DFT results

LiCu3TiTe4 (No. 215), ε_biax = +4.5% in the (111) plane by rev-vdW-DF2 -> theoretical minimum direct energy gap 1.313 eV